{"compound": "Na2Sn5Br12", "space_group": "C2/m", "system": "119Sn Mössbauer spectrum", "method": "r2SCAN+rVV10", "average isomer shift relative to CaSnO₃ or SnO₂ [mm/s]": 3.94}
{"compound": "Ba₃Se₂Te", "space_group": "P3̄m1", "method": "HSE06", "calculated band gap Eg [eV]": 2.41}